Calculated properties

Within r²SCAN ΔSCF on r²SCAN+rVV10 geometries, an O atom (bonded to C and Si; accepting an H bond from O; one of 3 alike) of intact adsorbed Si(OEt)4 on amorphous InGaZnO4 surface with OH at an areal density of 6.9 nm⁻² (coverage 0.86 × 10¹⁴ cm⁻²) (remark: not checked against measurements; one small patch, and a learned potential made the glass; the surface is metastable, as it has a lower form; partly dissociated, with a bond stretched by over 18%; a bond of the surface opens) is found to have an O 1s binding energy shift vs. O bound to C and Si in gaseous Si(OEt)4 of -1.45 eV, an initial-state part of the O 1s shift (relative to O bonded to C and Si in gaseous Si(OEt)4) of -0.28 eV and a final-state (screening) part of the O 1s shift (relative to O bonded to C and Si in gaseous Si(OEt)4) of -1.17 eV.